low-density amorphous InGaZnO4 (4.75 g/cm³), 24 In atoms, undefected host, quenched structure no. 3 | DFT-r2SCAN (remark: not checked against measurements; a learned potential made the glass) | average initial-state In 1s binding energy shift of the 3 atoms coordinated by 4 O, relative to the average over all In atoms: 0.07 eV | average initial-state In 1s binding energy shift of the 17 atoms coordinated by 5 O, relative to the average over all In atoms: -0.03 eV | average initial-state In 1s binding energy shift of the 4 atoms coordinated by 6 O, relative to the average over all In atoms: 0.06 eV
hexagonal La2O3 (space group P-3m1), hafnium atom occupying a lanthanum lattice site (Hf_La), ground-state structure at each charge state q | DFT-HSE06 (remark: not checked against measurements) | relaxation volume at charge +1, Fermi level at the top of the valence band: -0.4 Å^3 | relaxation volume at charge +1, Fermi level at the bottom of the conduction band: 0.5 Å^3 | slope of defect formation energy vs. (001) biaxial tensile strain, charge state +1, Fermi level at VBM: 143 meV/% | dE_f/dε for uniaxial stress ∥ [100] (ε > 0 in tension, q = +1, E_F = E_VBM, min. over orientations): 20 meV/% | maximum strain derivative of the defect formation energy over orientations, uniaxial tension along [100], charge state +1, Fermi level at the VBM: 26 meV/%
α-Al2O3 (0001) (hydroxylated, bridging OH: 15.3 nm⁻²), C atom (in C3H8HfN; bonded to 3 H and C) of the adsorbed product of the step O-H* + (O)2Hf(NEtMe)2* → (O)3Hf(NEtMe)* + HNEtMe (earlier: Hf(NEtMe)4 binds at O-H and loses NEtMe as HNEtMe, then the grafted group loses NEtMe as HNEtMe to another O-H), 0.73 nm⁻² coverage | r2SCAN on r2SCAN+rVV10 geometries (remark: the product may have lower forms) | net Bader charge of the carbon atom in the ground state: 0.00 e | Bader charge on C in the core-hole state, including the charge of the hole: -1.12 e | number of electrons gained by the adsorbate on core-hole formation from Bader analysis, which overestimates the charge transfer: 0.12
hydroxylated α-cristobalite SiO2(101) (single silanols, 4.9 OH/nm²), surface O atom (bonded to Si, and to Hf of the adsorbate; 0.4 Å below the adsorbate-free surface's top heavy atom) beside the adsorbed product of the step O-Hf(OiPr)3* + H2O → O-Hf(OH)(OiPr)2* + iPrOH (earlier: Hf(OiPr)4 monomer binds at O-H and loses OiPr as iPrOH), 0.61 nm⁻² coverage | r2SCAN ΔSCF on r2SCAN+rVV10 geometries (remark: its lab check passed, but had no case like this; the product may have lower forms) | BE(O 1s) relative to E_vac of the surface prior to adsorption (single-line experimental calibration): 536.97 eV | binding energy offset of the oxygen 1s photoemission peak from the substrate's own peak: -1.01 eV | O 1s core-level shift excluding final-state screening, relative to the same line of the substrate: -0.42 eV | final-state component of the O 1s CLS (referenced to the substrate line): -0.59 eV
NbAs (space group I41md), isolated 0.59 nm thick (001) slab, asymmetric slab of 4 atomic layers, Nb-terminated top surface, T = 300 K, transport along the lower-conductivity in-plane <100> direction | DFT-r2SCAN (remark: not checked against measurements; magnetic here, unlike the bulk, perhaps spuriously) | Sharvin conductance per unit width with E_F shifted by -0.2 eV: 3.75 G₀/nm | Sharvin conductance per unit width with E_F shifted by -0.1 eV: 2.96 G₀/nm | Sharvin conductance per unit width with E_F shifted by +0.1 eV: 2.01 G₀/nm | Sharvin conductance per unit width with E_F shifted by +0.2 eV: 2.35 G₀/nm
free pair of neutral boron and bismuth atoms, lowest-energy state found, zero impact parameter, as a function of c.m. collision energy | scalar-relativistic ωB97M-V (remark: not checked against measurements) | r_min(E = 300 eV): 0.657 Å | r_min(E = 1000 eV): 0.4424 Å | r_min(E = 3000 eV): 0.2882 Å
solution-phase equilibrium C3H4N2 + [Pb(H2O)6]²⁺ ⇌ [Pb(C3H4N2)(H2O)4]²⁺ + 2 H2O (solvent: water), ligand, in any protonation state: pyrazole | ωB97M-V/SMD//B3LYP-D4 with no outer waters (remark: this method missed its lab check; the method's mean absolute error on like measurements is 8.1 log units) | common logarithm of the equilibrium binding constant at 25 °C: 0.0 | standard Gibbs free energy of reaction at 25 °C: 0.2 kJ mol⁻¹
Zr5Al4 (space group P63/mcm), at the r2SCAN equilibrium geometry | LAK | v_F (Fermi-surface average): 3.25 ×10⁵ m/s